Computed values

calcium oxalate (Pmna), (3 0 1) face, terminated by CaCO2 over CO2, from the bulk band edges; HSE06 hybrid DFT; E_vac − E_CBM: 2.83 eV
C10H8CdCl2N2 (Pban); r2SCAN+rVV10; nearest-neighbour bond length d(H–C): 1.08 Å; nearest-neighbour bond length d(N–C): 1.34 Å; C–C nearest-neighbor distance: 1.38 Å; nearest-neighbour bond length d(N–Cd): 2.34 Å; nearest-neighbour bond length d(H–Cl): 2.59 Å
Ga2Cu2Se3S (C2), (1 1 0) face, terminated by Cu over Se, from the bulk band edges; r2SCAN meta-GGA; ionization potential (IP): 5.06 eV
Nd2(C2O4)3·6H2O (P-1), (0 1 -1) face, terminated by a half-occupied layer of C2H4 over O, from the bulk band edges; r2SCAN+rVV10 (remark: 4f levels left out); E_vac − E_CBM: 2.33 eV
GaY3S6 (Cmc21), sulfur-on-gallium antisite defect; r2SCAN with HSE06 band edges; PL band width W(300 K) for hole capture by the -3 state: 0.37 eV
Nb2Mg4O9 (P-3c1), magnesium vacancy, Wyckoff position 4d (1/3, 2/3, 0.02); r2SCAN with HSE06 band edges; photoluminescence linewidth at room temperature for recombination of a conduction-band electron with the defect in charge state -1: 0.75 eV
AgInW2O8 (P2/c), (110) surface, ending in O over O, WO, In and O; r2SCAN meta-GGA; γ_surf: 0.51 J/m2
CuBiLa2S5 (Pnma), (1 0 1) face, terminated by LaS over Bi, from the bulk band edges; HSE06 hybrid DFT; ionization potential (IP): 5.54 eV
TaHf4C5 (R-3m), (0001) face, terminated by a half-occupied layer of Hf over C, Hf, C, Hf, C and Hf and, on the other side, terminated by a half-occupied layer of Hf over C and Ta; r2SCAN meta-GGA; surface energy averaged over both terminations: 4.23 J/m2; mean direction-averaged surface stress (tensile positive): 0.4 N/m
beta-niobium oxynitride, hydrogen in an interstitial position; r2SCAN with HSE06 band edges; (+/0) level's depth below the conduction band minimum: 0.02 eV; (0/-) level relative to the valence band maximum: 2.75 eV; (0/-) level's depth below the conduction band minimum: 0.01 eV
ZnYGe (P63/mmc), (0001) face, terminated by a half-occupied layer of Y over Ge; r2SCAN meta-GGA; mean in-plane tensile surface stress: -0.7 N/m
cesium peroxide (Immm), fluorine on the oxygen site; r2SCAN+rVV10 with HSE06 band edges (remark: further charges may be stable); no-phonon line energy for electron trapping by the defect in charge state 0: 2.12 eV; relaxation energy for electron capture in charge state 0: 0.85 eV; mean phonon energy Eph for capture of an electron by the 0 charge state: 30 meV; lower bound on the Huang–Rhys factor S for electron capture in charge state 0: 28.5; classical electron capture barrier ΔEb (initial charge 0): 0.47 eV; PL band maximum ħω_max for radiative capture of a CBM electron in charge state 0: 1.27 eV
FeB-type thorium monosilicide, (1 0 0) face, terminated by Th over Si; r2SCAN meta-GGA; mean in-plane tensile surface stress: 2.0 N/m
ordered Ba0.5Ca0.5Te2 (P4/nbm), iodine on the tellurium site; r2SCAN+rVV10 with HSE06 band edges; (0/-) level relative to the valence band maximum: 0.32 eV; (0/-) level's depth below the conduction band minimum: 0.53 eV
C4H6AgN3 (I-42d), silicon on the nitrogen site, Wyckoff 16e, x = 0.12, y = 0.72, z = 0.23, equilibrated with the competing phases the compound would decompose into; r2SCAN+rVV10 with HSE06 band edges; E_form (EF at midgap): 4.30 eV
NbLa3O7 (C2221), (1 1 0) face, terminated by O over O and 2 O, from the bulk band edges; HSE06 hybrid DFT; E_vac − E_CBM: 2.62 eV
Sr2GaTaO6 (I4/m), Mg on Ga's site; HSE06 hybrid DFT (remark: further charges may be stable); (+/-) level relative to the valence band maximum: 0.40 eV; (+/-) level's depth below the conduction band minimum: 5.27 eV
calcium fluoride (Fm-3m), hydrogen in an interstitial position next to lanthanum on the calcium site; HSE06 hybrid DFT (remark: La_Ca–H_i(+2) is lower with its parts further apart); association energy for La_Ca⁺ + H_i⁺ → (La_Ca-H_i)²⁺ (isolated defects minus complex): -1.26 eV
BiSc4S2 (Cmcm); r2SCAN meta-GGA; DOS at EF with SOC: 0.39 per eV per atom
In2Se3 (Cc), Mg on In's site, site 4a at 0 0.08 0; DD-RSH-CAM; (0/-) level relative to the valence band maximum: 0.42 eV; (0/-) level's depth below the conduction band minimum: 1.40 eV
Ti1.5V0.5AlC (P63/mmc), random solid solution; r2SCAN meta-GGA; mixing enthalpy: 4.0 meV atom⁻¹; interaction parameter Ω: 0.042 eV per shared site; density ρ: 4.26 g/cc; excess volume relative to Vegard's law: -0.3 %
Al2Fe (Fddd), (0 0 1) face, terminated by Al2Fe over Al2Fe; r2SCAN meta-GGA; surface relaxation Δz of the outer Fe atoms (relative to the slab center, outward positive): -0.02 Å; surface relaxation Δz of the outer Al atoms (relative to the slab center, outward positive): 0.13 Å
CuYBaTe3 (Cmcm), lanthanum on the barium site; DD-RSH-CAM; (+/0) level relative to the valence band maximum: 1.33 eV; (+/0) level's depth below the conduction band minimum: 0.03 eV
dihafnium nitride (P-3m1), neutral nitrogen vacancy, under nitrogen-rich conditions; r2SCAN meta-GGA; defect formation energy without geometry optimisation: 4.27 eV